Calculations on the (11-20) AuCu3Sn2Bi2 surface (No. 156) (thickness t = 10.7 Å) with DFT-r2SCAN yield a calculated band-gap energy of 0.00 eV.